Calculated properties

zinc-blende GaAs in F-43m, Te on As's site next to interstitial H, in its lowest form at each charge by r2SCAN meta-GGA (remark: the pair may not be bound) => V_rel (q = +2, EF = VBM) 28.3 Å3, relaxation volume in charge state +2 with the Fermi level at the conduction band minimum 63.8 Å3, minimum dE_f/dε over defect orientations for biaxial tensile strain in the (001) plane, q = +2, EF at the VBM -151 meV/%, maximum dE_f/dε over defect orientations for biaxial tensile strain in the (001) plane, q = +2, EF at the VBM -138 meV/%, dE_f/dε for uniaxial stress ∥ [110] (ε > 0 in tension, q = +2, EF = E_VBM, min. over orientations) -88 meV/%, upper limit over orientations of the formation energy vs. tensile strain slope, uniaxial stress along [110], charge +2, Fermi energy at the valence band edge -61 meV/%
Co in P63/mmc, diffusion of interstitial P, FM, at the highest saddle point for 3D diffusion, P coordinated by 9 Co by RPBE (remark: rough, from a coarse k-mesh) => V_rel 18.3 Å3
ZrN in Fm-3m, interstitial S, energetically preferred kick-out site, S on the N site with the N atom pushed off-lattice, S coordinated by 6 Zr by r2SCAN meta-GGA (remark: rough, from a coarse k-mesh) => V_rel 24.0 Å3
baddeleyite (ZrO2), Cl substitutional on O neighboring a C substitutional on O, lowest formation energy configuration for each q by HSE06 hybrid DFT (remark: not checked against measurements) => V_rel (q = +3, EF = VBM) 9.3 Å3, relaxation volume in charge state +3 with the Fermi level at the conduction band minimum 7.6 Å3, gradient of formation energy against tensile biaxial strain, (001) plane, charge +3, p-type limit (EF at VBM) -9 meV/%, dE_f/dε (uniaxial stress ∥ [100], tensile ε > 0, q = +3, EF = E_VBM) 31 meV/%